formula & symmetry & case & theory & remark & highest phonon wavenumber at q = 0 (without LO–TO splitting) [cm⁻¹] \\
\hline
titanium orthosilicate & Cmmm, #65 & biaxially strained by -1.5% in the (001) plane & DFT (PBEsol) & without LO-TO splitting & 880 \\